First-principles data

crystal & space group & case & method & remark & result \\
\hline
monoclinic C$_9$H$_{10}$N$_2$ & P2$_1$ & - & r2SCAN+rVV10 & - & energy above hull 170 meV/atom; cohesive energy 4.90 eV/atom; density 1.31 g/cm³ \\
tetragonal CoMg$_{30}$SrO$_{32}$ & P4/mmm & - & r2SCAN+U & - & nearest neighbours (Mg–O) 1.95 Å; nearest neighbours (Co–O) 1.96 Å; nearest neighbours (Sr–O) 2.29 Å \\
rhombohedral Zn$_{17}$Y$_2$ & R$\bar{3}$m & - & r2SCAN & - & shear modulus 62.8 GPa; Young's modulus 155 GPa; Poisson ratio 0.23; density 7.30 g/cm³; hydrostatic bulk modulus 95.4 GPa; universal anisotropy index 0.03 \\
orthorhombic Ti$_3$BO & Cmcm & - & r2SCAN & - & electrons per atom (filled shells, Ti 3d) 2.8; band centre from the Fermi level (filled shells, Ti 3d) -1.90 eV; electrons per atom (filled shells, B 2p) 2.8; band centre from the Fermi level (filled shells, B 2p) -2.48 eV; electrons per atom (filled shells, O 2p) 4.9; band centre from the Fermi level (filled shells, O 2p) -7.40 eV \\
monoclinic Ta$_2$MnSe$_6$ & C2/m & - & r2SCAN+rVV10 & - & elastic constant (C46) 10.5 GPa \\
monoclinic ZrScC & P2$_1$/c & - & r2SCAN & - & quadrupole coupling size (Zr) 8.96 MHz; highest NQR line (Zr) 2.57 MHz; field gradient Vzz (C) 0.95 ×10²¹ V/m²; field gradient's asymmetry (C) 0.58 \\
cubic Ba$_8$SbP$_4$ & F$\bar{4}$3m & - & r2SCAN+rVV10 & - & field gradient Vzz (Sb) 0.00 ×10²¹ V/m²; field gradient Vzz (P) -0.93 ×10²¹ V/m²; field gradient's asymmetry (P) 0.00 \\
orthorhombic ZnAg$_2$RbF$_5$ & Immm & - & HSE06 & - & computed least direct gap 3.58 eV; computed band gap with spin-orbit coupling 3.40 eV \\
monoclinic Al$_9$Fe$_2$Si$_4$O$_{24}$ & C2/m & - & r2SCAN+U & - & mean Bader basin volume (Fe) 9.7 Å³; mean Bader basin volume (Al) 3.2 Å³; mean Bader basin volume (Si) 2.8 Å³; mean Bader basin volume (O) 12.8 Å³ \\
2H-NbSe$_2$ & P6$_3$/mmc & - & r2SCAN+rVV10 & - & colour CIELAB (L*) 66; colour CIELAB (a*) -1; colour CIELAB (b*) -6; colour CIELAB (C*) 6 \\
CrSbTe & P213 & - & r2SCAN & - & mean spins with what they induce (Cr) 3 μB \\
hexagonal Ru$_{12}$Y$_2$Si$_7$ & P$\bar{6}$ & 99Ru nuclear gamma resonance (NGR) spectrum & r2SCAN & - & mean isomer shift against Ru metal -0.27 mm/s \\
tetragonal Rh$_4$Ni$_2$Sc$_2$C & I4/mmm & - & r2SCAN & - & volume 13.2 Å³ per atom \\
monoclinic MgNa$_2$SiO$_4$ & Pc & - & r2SCAN with spin–orbit coupling & - & r2SCAN gap with the coupling 4.56 eV \\
monoclinic UTl$_2$KSe$_4$ & P2/m & - & r2SCAN+rVV10 & - & net magnetic moment 0.00 μB per atom \\
PrPd₂Ge & Pnma, orthorhombic & - & r2SCAN & - & colour CIELAB (L*) 78; colour CIELAB (a*) -1; colour CIELAB (b*) 8; colour CIELAB (C*) 8 \\
hexagonal AuK$_3$Rb$_2$P$_2$ & P6$_3$/mmc & - & r2SCAN+rVV10 & - & energy above hull 0.0 meV/atom; cohesive energy 2.39 eV/atom; density 3.42 g/cm³; formation energy with spin-orbit coupling -0.479 eV/atom \\
orthorhombic Sn$_4$PdRhCa$_2$ & Amm2 & - & r2SCAN & - & mean Bader basin volume (Ca) 14.3 Å³; mean Bader basin volume (Rh) 23.3 Å³; mean Bader basin volume (Pd) 23.1 Å³; mean Bader basin volume (Sn) 26.6 Å³ \\
triclinic Np$_4$AgO$_{12}$ & P$\bar{1}$ & - & r2SCAN & - & net magnetic moment 0.06 μB per atom \\
orthorhombic IrCoWV & Pmmm & - & r2SCAN & - & unscreened plasma energy of free electrons 5.84 eV; least unscreened plasma energy over polarisations 4.09 eV; sunlight absorbed by an opaque piece 35 %; daylight through a 10 nm film 11 %; width of hyperbolic range 0.00 eV; mean interband ε2 from 800 to 2500 nm 37 \\
triclinic VInNa$_2$Br$_6$ & P1 & - & r2SCAN+U+rVV10 & - & field gradient Vzz (In) 0.95 ×10²¹ V/m²; field gradient's asymmetry (In) 0.16; quadrupole coupling size (In) 17.8 MHz; highest NQR line (In) 2.96 MHz; field gradient Vzz (V) 6.41 ×10²¹ V/m²; field gradient's asymmetry (V) 0.51 \\
tetragonal CuPt$_2$Sc & I4/mmm & - & r2SCAN & - & states at Fermi level with spin-orbit coupling 0.29 per eV per atom; cohesive energy with spin-orbit coupling 5.44 eV/atom \\
TbMnB4 & Pbam & - & r2SCAN & - & volume 9.8 Å³ per atom \\
Sc6AsP3S2 & C2/m & - & r2SCAN & metallic, and in good metals electrons carry most of the heat & bulk over shear modulus 1.42; longitudinal sound speed 7.27 km/s; transverse sound speed 4.38 km/s; mean sound speed 4.84 km/s; Debye temperature 543 K; minimum lattice thermal conductivity 1.3 W/(m K) \\
rhombohedral AlW$_3$V$_8$ & R3m & - & r2SCAN & - & interband ε2 (0.5 eV) 70; interband ε2 (0.75 eV) 66; interband ε2 (1 eV) 48; interband ε2 (1.25 eV) 39; interband ε2 (1.5 eV) 36; interband ε2 (2 eV) 33 \\
La3CuN & Pnma & - & r2SCAN & - & electrons per atom (filled shells, La 5d) 2.0; band centre from the Fermi level (filled shells, La 5d) -1.64 eV; electrons per atom (filled shells, La 4f) 0.2; band centre from the Fermi level (filled shells, La 4f) -1.89 eV; electrons per atom (filled shells, Cu 3d) 9.6; band centre from the Fermi level (filled shells, Cu 3d) -3.07 eV \\
Fe5Ge & Cmmm & - & r2SCAN & - & interband ε2 (3 eV) 15; interband ε2 (5 eV) 6.9 \\
orthorhombic Pb$_2$KRbCl$_6$ & Amm2 & - & r2SCAN shifted to the HSE06 gap with spin–orbit coupling & - & refractive index at 589 nm (along a) 2.12; refractive index at 589 nm (along b) 2.02; refractive index at 589 nm (along c) 2.03 \\
Li$_4$Be$_3$P$_3$O$_{12}$Br sodalite & - & - & r2SCAN & - & mean Bader basin volume (Li) 3.3 Å³; mean Bader basin volume (Be) 1.3 Å³; mean Bader basin volume (P) 2.7 Å³; mean Bader basin volume (O) 16.0 Å³; mean Bader basin volume (Br) 45.1 Å³ \\
rhombohedral TiHf$_3$CaSe$_8$ & R$\bar{3}$m & - & r2SCAN+rVV10 & - & states at the Fermi level per eV per atom of its element (Ca 3d) 0.052; states at the Fermi level per eV per atom of its element (Hf 5d) 0.29; states at the Fermi level per eV per atom of its element (Ti 3d) 1.32; states at the Fermi level per eV per atom of its element (Se 4p) 0.054 \\
tetragonal Cu$_3$Ge & I4/mmm & - & r2SCAN & - & electrons per atom (filled shells, Cu 3d) 9.7; band centre from the Fermi level (filled shells, Cu 3d) -3.54 eV; electrons per atom (filled shells, Ge 4s) 1.6; band centre from the Fermi level (filled shells, Ge 4s) -9.30 eV; electrons per atom (filled shells, Ge 4p) 3.4; band centre from the Fermi level (filled shells, Ge 4p) -4.42 eV \\
NbCoNiGa & F-43m & - & r2SCAN & - & wavelength (dip in reflectance) 620 nm; reflectance (dip in reflectance) 46 % \\